DFT results

GaP, (001) biaxial strain, ε∥ = +1.5%, ε⊥ = 0; rSCAN; hole eff. mass (directional harmonic avg.) 0.211 m_e; strain energy per atom 5.771 meV/atom; mean in-plane stress σ∥ (positive = tensile) 2.941 GPa [experiment: unstrained GaP (F-43m): hole mass 0.6 m_e (weighted average)]
rock-salt BaSe in Fm-3m, -1% uniaxial strain along [110]; PBEsol; hole eff. mass (directional harmonic avg.) 0.448 m_e; strain energy per atom 0.576 meV/atom; σ_uniaxial (tensile > 0) -0.475 GPa
orthorhombic CaCl₂ in Pnnm, No. 58; PBE; hole eff. mass (directional harmonic avg.) 2.868 m_e
BN in F-43m; RPBE; hole eff. mass (directional harmonic avg.) 0.534 m_e
MgO, at a pressure of 4.5 GPa; r²SCAN+D4; hole eff. mass (directional harmonic avg.) 0.898 m_e
Na₄IF₃ in Pm-3m, No. 221; LDA; hole eff. mass (directional harmonic avg.) 1.218 m_e; modulus of rigidity (Hill average) 17.54 GPa; VRH Young's modulus 44.63 GPa; highest zone-center phonon frequency of the computed cell 387.1 cm⁻¹; isotropic Poisson ratio (VRH) 0.272; polycrystalline longitudinal sound velocity 4.249 km/s
cooperite (PtS); LDA (remark: doubtful); hole eff. mass (directional harmonic avg.) 0.328 m_e
Na2O in Fm-3m, at 5 GPa; PBE+D3(BJ) (remark: doubtful); hole eff. mass (directional harmonic avg.) 5.474 m_e